Computed values

SnPbGe2Se4 in P4/mmm | r²SCAN (remark: doubtful: the cell and its end members may not have kept one structure) | energy of mixing ΔE_mix (reference states: SnPb3Se4 and SnGe3Se4, both in space group Pm-3m): 40.92 meV per atom